Simulation summary

SrLa2F8 (Cm); HSE; high-frequency relative permittivity: 2.35; refractive index (RI): 1.53; birefringence magnitude: 0.049; below-gap reflectance: 0.044; electronic polarizability: 12.6 Å³ per formula unit
Al2Ga2Nd (I4/mmm); r²SCAN; lattice vibrational free energy at 50 K: 32 meV/atom; lattice vibrational free energy at 100 K: 28 meV/atom; lattice vibrational free energy at 200 K: 9 meV/atom; lattice vibrational free energy at 298 K: -21 meV/atom; lattice vibrational free energy at 600 K: -155 meV/atom; lattice vibrational free energy at 1000 K: -392 meV/atom
CaSe3Sr2 (Immm), at 600 K; r2SCAN+rVV10; cutoff frequency for 50% of the phonon heat transport in 100 nm grains: 77 1/cm; cutoff frequency for 90% of the phonon heat transport in 100 nm grains: 124 1/cm
BiO7Y3 (Cmcm), at 300 K; r²SCAN; phonon thermal conductivity along the a axis: 2.6 W m⁻¹ K⁻¹; LTC along the b-axis: 2.1 W m⁻¹ K⁻¹; lattice thermal conductivity along the c axis: 3.3 W m⁻¹ K⁻¹